DFT results

| compound | case | theory | remark | result |
|---|---|---|---|---|
| C<sub>2</sub>H<sub>5</sub> on EtCp-precovered Rh(111) (1.9 EtCp/nm²) | surface cell area 1.57 nm² | optB88-vdW//rev-vdW-DF2 | the same calculation in rev-vdW-DF2 missed its lab check on clean surfaces | formation energy (against CH4(g) and H2(g)) 0.97 eV |
| atomic O on the (111) facet of Ir precovered with 2.5 N,N′-dimethylacetamidinate ligands per square nanometre | 1.61 nm² cell, Me-amd: N,N'-dimethylacetamidinate | optB88-vdW//rev-vdW-DF2 | the same calculation in rev-vdW-DF2 missed its lab check on clean surfaces | formation energy (against H2O(g) and H2(g)) 0.35 eV |